Computed values

Q: What does r²SCAN+rVV10 give for a freestanding (101)-oriented ZrO2 thin film 8 cation layers thick, cut from the ferroelectric orthorhombic Pca2_1 phase (c-axis polarization, per 37 Å² cell: 1 extra OH⁻ on the positive side, 1 extra H⁺ on the negative side) (remark: not checked against measurements; sensitive to the arrangement of H)?
A: The vacuum level difference between the polar faces (positive minus negative) is 0.05 eV and the IE shift vs. bare film (from bulk Ev, avg. of both faces) is -0.58 eV.

Task: estimate the PBEsol on r²SCAN+rVV10 geometries result for a free-standing (011) film of 10 cation layers cut from polar orthorhombic (Pca21) HfO2 (polar axis c, bare) (remark: not checked against measurements; it may have no barrier to the lower form; only metastable).
Answer: vacuum level difference between the polar faces (positive minus negative) -2.65 eV